Calculated properties

With HSE06 on r2SCAN geometries, we obtain for a Zn atom (bonded to 4 O; 2.66 Å from the defect) at interstitial H (charge +1; as a hydroxyl; nearest metals Zn at 2.2 Å, Zn at 2.3 Å, Zn at 2.4 Å, Zn at 2.5 Å and Zn at 2.6 Å) in amorphous In-Zn oxide (In:Zn = 1:5) (remark: such values missed their lab check; a learned potential made the glass; the sign means little, as η is near 1) a QCC C_Q for Zn-67 of -20.6 MHz. With LAK on r2SCAN geometries, we obtain for a Zn atom (with a share of the trapped electrons; neighbours O at 2.03, 2.03 and 2.04 Å; nearest metal Zn at 2.67 Å; 1.66 Å from the defect) at an O vacancy with one H 3.4 Å away (charge -1; as H on metal; the missing O was bonded to 1 Ga and 2 Zn; the metals nearest to the vacant site are Zn at 1.6 Å, Zn at 1.7 Å, Zn at 2.1 Å, Zn at 2.2 Å and Zn at 3.3 Å) in amorphous phase of In-Ga-Zn-O with 1:1:4 cation stoichiometry (remark: such values missed their lab check; a learned potential made the glass; it may ionize in a larger cell; metals trap two of the electrons, and in HSE06 such forms are almost never as stable as charge +1; includes a lasting rearrangement of the glass) a QCC C_Q for Zn-67 of 19.5 MHz and a η (EFG) of 0.12.